DFT results

Task: estimate the r²SCAN result for the (001) surface of Zn3Ca2Si [Fmmm] (half a plane of Ca termination above ZnSi).
Answer: work function 2.13 eV

Q: What does r²SCAN give for a barium-for-zirconium substitution in monoclinic ZrO2 (remark: the host may rearrange around Ba_Zr(0))?
A: The metastable transition level ε(0/-) measured from the VBM is 0.84 eV.

Task: estimate the r2SCAN+rVV10 result for the (101) surface of ZnMg2Te3 [Cc] (ZnMg2Te3 termination above ZnMg2Te3, from the bulk band edges).
Answer: E_vac − E_VBM 5.86 eV

Q: What does r²SCAN give for the (001) surface of Mo3W [Cmcm] (Mo3W termination above Mo3W)?
A: The displacement of surface tungsten atoms away from the middle of the slab is -0.12 Å and the displacement of surface molybdenum atoms away from the middle of the slab is -0.08 Å.

Q: What does r2SCAN+rVV10 give for the (100) surface of HgSrGeSe4 [Ama2] (half a plane of Sr termination above Se, from the bulk band edges)?
A: The E_vac − E_VBM is 4.62 eV.

Q: What does r2SCAN+U give for the (0001) surface of CrLaTeO6 [P-31c] (half a plane of La termination above 3 O)?
A: The filled surface-state position with respect to the VB maximum is 0.44 eV, the unoccupied surface-state depth (Ec − Ess) is 0.43 eV and the directionally averaged tensile surface stress is -1.5 N/m.

Q: What does HSE06 give for a vacant oxygen site in PtSr8Si2O14 [C2] (site 4c at 0.04 0.5 0.76) (remark: further charges may be stable)?
A: The transition level ε(+/0) measured from the VBM is 0.90 eV and the transition level ε(+/0) measured down from the CBM is 3.13 eV.

Q: What does r²SCAN give for a neutral vacant phosphorus site in aluminium cyclohexaphosphate (AlP3O9) (site 4e at 0.42 0.61 0.21, P-rich)?
A: The ΔEf is 10.76 eV.